{"formula": "a-InGaZnO (In:Ga:Zn = 1:3:6)", "case": "O atom (neighbours Zn at 1.90 Å (which has 4 O), Zn at 2.00 Å (3 O), Zn at 2.02 Å (5 O), In at 2.09 Å (6 O); 3.14 Å from the defect) at an O vacancy (charge +1; the missing O was bonded to 4 Zn; nearest metals Zn at 1.8 Å, Zn at 2.1 Å, Zn at 2.7 Å, Zn at 2.8 Å and Ga at 3.5 Å)", "xc": "r2SCAN", "remark": "a learned potential made the glass; this form is never the stable one in HSE06", "s-orbital spin population in the atom's PAW sphere [electrons]": 0.005, "p contribution to the atom's net spin in its projector augmented-wave (PAW) sphere [electrons]": 0.042}
{"formula": "amorphous Ga-Zn oxide (Ga:Zn = 2:1)", "case": "H atom (neighbours Ga at 1.63 Å (which has 4 O), Zn at 1.66 Å (3 O); nearest O at 2.55 and 2.62 Å) at an O vacancy holding one H (charge 0; as H on metal; the missing O was bonded to 2 Ga and 1 Zn; nearest metals Zn at 1.8 Å, Ga at 1.8 Å, Ga at 2.4 Å, Ga at 3.0 Å and Ga at 3.3 Å)", "xc": "r2SCAN", "remark": "a learned potential made the glass; this form is never the stable one in HSE06", "s-orbital spin population in the atom's PAW sphere [electrons]": 0.001}
{"formula": "non-crystalline Ga2O3", "case": "H atom (neighbours Ga at 1.61 Å (which has 3 O), Ga at 2.16 Å (3 O); nearest O at 2.60 and 2.69 Å) at an O vacancy holding one H (charge 0; as H on metal; the missing O was bonded to 3 Ga; nearest metals Ga at 1.8 Å, Ga at 1.9 Å, Ga at 2.1 Å, Ga at 3.1 Å and Ga at 3.3 Å)", "xc": "HSE06 on r2SCAN geometries", "remark": "a learned potential made the glass; this form is never the stable one in HSE06", "s-orbital spin population in the atom's PAW sphere [electrons]": 0.025}
{"formula": "amorphous Ga-Zn mixed oxide with a molar Ga-to-Zn ratio of 5:1", "case": "O atom (neighbours Ga at 1.84 Å (which has 4 O), Ga at 1.91 Å (3 O), Ga at 2.00 Å (5 O); 3.38 Å from the defect) at an O vacancy holding one H (charge 0; as H on metal; the missing O was bonded to 3 Ga; nearest metals Ga at 1.8 Å, Ga at 2.0 Å, Ga at 2.1 Å, Ga at 3.2 Å and Ga at 3.4 Å)", "xc": "LAK on r2SCAN geometries", "remark": "a learned potential made the glass; it may ionize in a larger cell; this form is never the stable one in HSE06", "s-orbital spin population in the atom's PAW sphere [electrons]": 0.007, "p contribution to the atom's net spin in its projector augmented-wave (PAW) sphere [electrons]": 0.045}
{"formula": "amorphous In-Ga-Zn oxide (In:Ga:Zn = 1:2:1)", "case": "H atom (neighbours Ga at 1.62 Å (which has 3 O), In at 2.01 Å (4 O); nearest O at 2.51 and 2.69 Å) at an O vacancy holding one H (charge 0; as H on metal; the missing O was bonded to 1 In, 1 Ga and 1 Zn; nearest metals Ga at 1.8 Å, In at 2.1 Å, Zn at 2.5 Å, Ga at 2.9 Å and Zn at 3.1 Å)", "xc": "r2SCAN", "remark": "a learned potential made the glass; it may ionize in a larger cell; this form is never the stable one in HSE06", "s-orbital spin population in the atom's PAW sphere [electrons]": 0.012}
{"formula": "low-density non-crystalline InGaZnO4 (mass density 5.53 g/cm³)", "case": "H atom (neighbours In at 1.78 Å (which has 3 O); nearest O at 2.73 and 2.77 Å) at an O vacancy holding one H (charge 0; as H on metal; the missing O was bonded to 4 In; nearest metals In at 2.1 Å, In at 2.2 Å, In at 2.6 Å, In at 2.7 Å and Ga at 3.6 Å)", "xc": "r2SCAN", "remark": "a learned potential made the glass; this form is never the stable one in HSE06", "s-orbital spin population in the atom's PAW sphere [electrons]": 0.018}
{"formula": "a-InGaZnO (In:Ga:Zn = 4:2:3)", "case": "In atom (neighbours O at 2.04, 2.13, 2.14 and 2.15 Å; nearest metal Ga at 2.90 Å; 1.95 Å from the defect) at an O vacancy (charge +1; the missing O was bonded to 1 In, 1 Ga and 1 Zn; nearest metals Ga at 1.7 Å, In at 2.0 Å, Zn at 2.3 Å, In at 3.2 Å and Zn at 3.4 Å)", "xc": "LAK on r2SCAN geometries", "remark": "a learned potential made the glass; this form is never the stable one in HSE06", "s-orbital spin population in the atom's PAW sphere [electrons]": 0.024, "p contribution to the atom's net spin in its projector augmented-wave (PAW) sphere [electrons]": 0.038, "net spin of d character in the atom's projector augmented-wave sphere [electrons]": 0.012}
{"formula": "amorphous In-Zn mixed oxide with a molar In-to-Zn ratio of 1:1", "case": "In atom (neighbours O at 2.03, 2.12, 2.12, 2.35, 2.38 and 2.54 Å; nearest metal Zn at 3.15 Å; 4.85 Å from the defect) at an O vacancy (charge +1; the missing O was bonded to 4 In; nearest metals In at 1.9 Å, In at 2.2 Å, In at 2.7 Å, In at 2.7 Å and Zn at 3.1 Å)", "xc": "HSE06 on r2SCAN geometries", "remark": "a learned potential made the glass; it may ionize in a larger cell; this form is never the stable one in HSE06", "s-orbital spin population in the atom's PAW sphere [electrons]": 0.003, "p contribution to the atom's net spin in its projector augmented-wave (PAW) sphere [electrons]": 0.001, "net spin of d character in the atom's projector augmented-wave sphere [electrons]": 0.000}
{"formula": "amorphous In-Ga-Zn oxide (In:Ga:Zn = 3:1:1)", "case": "In atom (neighbours O at 2.10, 2.14, 2.16, 2.31, 2.37 and 2.38 Å; nearest metal In at 3.34 Å; 4.77 Å from the defect) at an O vacancy (charge +1; the missing O was bonded to 3 In and 1 Ga; nearest metals Ga at 1.7 Å, In at 2.2 Å, In at 2.5 Å, In at 2.9 Å and In at 3.4 Å)", "xc": "HSE06 on r2SCAN geometries", "remark": "a learned potential made the glass; this form is never the stable one in HSE06", "s-orbital spin population in the atom's PAW sphere [electrons]": 0.002, "p contribution to the atom's net spin in its projector augmented-wave (PAW) sphere [electrons]": 0.001, "net spin of d character in the atom's projector augmented-wave sphere [electrons]": 0.001}
{"formula": "amorphous Ga-Zn mixed oxide with a molar Ga-to-Zn ratio of 1:1", "case": "O atom (neighbours Ga at 1.84 Å (which has 4 O), Ga at 1.87 Å (4 O), Zn at 1.98 Å (3 O); 3.26 Å from the defect) at an O vacancy (charge +1; the missing O was bonded to 1 Ga and 2 Zn; nearest metals Zn at 1.6 Å, Zn at 2.0 Å, Ga at 2.8 Å, Ga at 3.2 Å and Ga at 3.4 Å)", "xc": "LAK on r2SCAN geometries", "remark": "a learned potential made the glass; this form is never the stable one in HSE06", "s-orbital spin population in the atom's PAW sphere [electrons]": 0.004, "p contribution to the atom's net spin in its projector augmented-wave (PAW) sphere [electrons]": 0.038}
{"formula": "a-InGaZnO (In:Ga:Zn = 3:2:1)", "case": "In atom (neighbours O at 2.11, 2.14, 2.15, 2.16 and 2.18 Å; nearest metal Zn at 3.08 Å; 2.1 Å from the defect) at an O vacancy (charge +1; the missing O was bonded to 2 In and 1 Ga; nearest metals In at 1.8 Å, In at 2.1 Å, Ga at 2.3 Å, In at 3.0 Å and Ga at 3.4 Å)", "xc": "r2SCAN", "remark": "a learned potential made the glass; it may ionize in a larger cell; this form is never the stable one in HSE06", "s-orbital spin population in the atom's PAW sphere [electrons]": 0.008, "p contribution to the atom's net spin in its projector augmented-wave (PAW) sphere [electrons]": 0.009, "net spin of d character in the atom's projector augmented-wave sphere [electrons]": 0.006}
{"formula": "amorphous In-Ga-Zn oxide (In:Ga:Zn = 5:1:6)", "case": "O atom (neighbours Zn at 1.88 Å (which has 4 O), Zn at 1.94 Å (4 O), Zn at 2.00 Å (4 O), In at 2.20 Å (6 O); 2.39 Å from the defect) at interstitial H (charge 0; as H on metal; nearest metals Zn at 1.7 Å, In at 2.3 Å, In at 2.5 Å, In at 3.1 Å and Zn at 3.2 Å)", "xc": "LAK on r2SCAN geometries", "remark": "a learned potential made the glass; the structure isn't a minimum in HSE06; this form is never the stable one in HSE06", "s-orbital spin population in the atom's PAW sphere [electrons]": 0.004, "p contribution to the atom's net spin in its projector augmented-wave (PAW) sphere [electrons]": 0.095}